First-principles data

DFT-r2SCAN run on chalcopyrite CuFeS2, (001) slab (remark: may be polar) finished: surface formation energy = 0.81 J m-2
DFT-r2SCAN run on La6Hf10SnSe6S20 (space group C2/m), (001) surface finished: surface formation energy = 0.12 J m-2